One impact of a neutral 25 eV Ar atom on β-Si3N4(0001) with 6.0 NH2 and 6.0 NH per nm², after 6.0 exchanges per nm² of NH2 for F (incident along the normal, on a line that passes 0.14 Å from H 0.7 Å above the top and 0.53 Å from N 0.2 Å below the top, slab at 0 K, depths below the host's highest atom, negative above it) was studied in r²SCAN molecular dynamics (remark: the total energy wasn't well conserved; one trajectory, not a mean), where its projectile kinetic energy E_k at time 1.2 fs equals 25.03 eV, its projectile kinetic energy E_k at time 7.1 fs equals 24.96 eV, its projectile kinetic energy E_k at time 13 fs equals 23.99 eV, its projectile kinetic energy E_k at time 20 fs equals 17.39 eV, its projectile kinetic energy E_k at time 27.8 fs equals 7.86 eV and its projectile kinetic energy E_k at time 28.5 fs equals 7.14 eV.

Within r²SCAN+rVV10 on rescaled rev-vdW-DF2 geometries, inward diffusion of H at the Ru(0001) surface (the most weakly bound atom of an adsorbed layer of 15.7 H atoms/nm² (9 per cell), with the others left on the surface, from its most stable site up to 2.15 Å deep to that 2.15 to 4.3 Å deep) (remark: not checked against measurements; not the effective barrier, as the route passes a lower minimum that would trap the atom) is found to have an E_TS − E_IS without zero-point energy of 0.67 eV.

An O atom (bonded to 1 In and 2 Ga; 3.66 Å from the defect) at an O vacancy (charge 0; the missing O was bonded to 1 In and 2 Ga; nearest metals In at 1.5 Å, Ga at 1.8 Å, Ga at 2.5 Å, Ga at 3.0 Å and Ga at 3.6 Å) in a-InGaO (In:Ga = 1:1) was studied in r2SCAN (remark: not checked against measurements; a learned potential made the glass; with the core hole its sign may differ), where its O 1s binding energy shift in the initial-state approximation, relative to the O mean in the pristine film equals 0.38 eV and its initial-state chemical shift of the O 1s XPS binding energy from the same atom's defect-free value equals 0.08 eV.

An O atom (bonded to 4 Zn; 3.35 Å from the defect) at an O vacancy with one H 2.1 Å away (charge -1; as H on metal; the missing O was bonded to 1 Ga and 2 Zn; the metals nearest to the vacant site are Ga at 1.4 Å, Zn at 1.7 Å, Zn at 1.7 Å, Zn at 2.9 Å and Ga at 3.2 Å) in a-GaZnO (Ga:Zn = 1:5) was studied in LAK on r²SCAN geometries (remark: such values missed their lab check; a learned potential made the glass; metals trap two of the electrons, and in HSE06 such forms are almost never as stable as charge +1), where its ¹⁷O QCC (C_Q) equals -2.58 MHz.

The 90 O atoms in a-InZnO (In:Zn = 1:1) (pristine structure from quench run 5) was studied in r2SCAN (remark: not checked against measurements; a learned potential made the glass), where its standard deviation of per-atom O 1s binding-energy shifts in the initial-state approximation equals 0.26 eV, its most negative deviation of the initial-state oxygen 1s binding energy from its mean equals -0.72 eV and its most positive initial-state O 1s chemical shift from the average binding energy of these oxygen atoms equals 0.54 eV.

Within r²SCAN ΔSCF on r²SCAN+rVV10 geometries, a Ga atom (bonded to 3 C, and to O of the surface) of intact adsorbed GaMe3 on MgO with a hydroxylated (111) face carrying bridging OH at an areal density of 13.1 nm⁻² (at a coverage of 1.09/nm²) (remark: not checked against measurements) is found to have a XPS shift ΔE_B of Ga 2p3/2 relative to Ga with 3 C neighbours in trimethylgallium vapour of -3.52 eV, an initial-state Ga 2p3/2 chemical shift relative to Ga bonded to 3 C in gaseous trimethylgallium (GaMe3) of -2.56 eV and a final-state term of the Ga 2p3/2 CLS (total minus initial-state part) relative to Ga bonded to 3 C in gaseous GaMe3 of -0.96 eV.

Within rev-vdW-DF2, solid Co(hfac)2(H2O)2 (molecular solid crystallizing in C2/c, primitive cell containing 2 formula units) (remark: this method missed its lab check on differences between like compounds; the crystal has an imaginary mode; this functional's sublimation energies depend on the pseudopotentials) is found to have an energy of sublimation in the static-lattice approximation of 164.9 kJ/mol, a heat of sublimation at 298 K of 158.7 kJ/mol, an energy required to separate the crystal into isolated molecules frozen at their crystal geometry of 203.7 kJ/mol and a negative of the intramolecular strain energy in the crystal of -38.8 kJ/mol.

the reactant complex of the gas-phase ligand exchange Al(C2H5)3 + SiCl(CH3)3 → Al(C2H5)2Cl + Si(CH2CH3)(CH3)3 (singlet) was studied in PW6B95-D3(BJ)//ωB97X-D3(BJ) (remark: not checked against measurements), where its relative enthalpy ΔH at 298 K (isolated reactants taken as zero) equals -43.3 kJ/mol.

the gas-phase ligand exchange MoH2Cp2 + Al(N(CH3)2)3 → MoH(N(CH3)2)Cp2 + AlH(N(CH3)2)2 was studied in ωB97X-D3(BJ), where its length of the reacting Mo–H bond in the first reactant equals 1.67 angstrom, its Mo-H Mayer BO (reacting bond, reactant 1) equals 0.84, its Mo Hirshfeld charge (first reactant) equals 0.35 e, its length of the reacting Al–N bond in the second reactant equals 1.78 angstrom, its Mayer's bond order for the reacting aluminum-nitrogen bond in the second-listed reactant equals 1.11 and its aluminum partial charge in reactant 2 (Hirshfeld scheme) equals 0.58 e.

A free-standing 0.59 nm diameter [111] nanowire of trimolybdenum silicide (#223) (16 atoms/cell, cell formula Mo12Si4) was studied in PBEsol on rescaled r²SCAN geometries (remark: this method missed its lab check on elements' work functions; counted from a Fermi level inside its gap), where its workfunction ϕ equals 3.87 eV.

Within r²SCAN+rVV10, the band of the C-C stretch of CH3 bonded to C (mixed with the rock of CH3 bonded to C; the lower in wavenumber of 2 such; 3 modes per cell) at the reacting site after the step O-H* + Hf(OEt)4 → O-Hf(OEt)3* + EtOH on low-cristobalite SiO2(101) (single-silanol coverage: 4.9 nm⁻²) (simulation cell of 1.6 nm²) (remark: such values missed their lab check in r2SCAN+rVV10; the product may have lower forms) is found to have a lowest harmonic normal-mode frequency within the band of 915 cm-1 and a harmonic frequency ω of the band's highest-frequency mode of 934 cm-1.

Within r2SCAN, Cl in place of Si at the coincidence-lattice heterointerface of C54 TiSi2(001) and body-centred cubic Ta(110) (most stable site, one solute atom per 1.18 nm², matched at 6:15 surface cells, rotated by 10.7°, Ta strained by 1.6% and 0.2%, with a the shortest axis and c the longest) (remark: an idealized interface, with no sites tried inside the Ta) is found to have a nearest Ta neighbour distance from the Cl solute of 2.41 angstrom, a nearest Ti neighbour distance from the Cl solute of 2.55 angstrom, a nearest Si neighbour distance from the Cl solute of 2.92 angstrom, a Bader charge of solute Cl of -0.86 e and a Voronoi volume V_V of solute Cl of 17.3 Å³.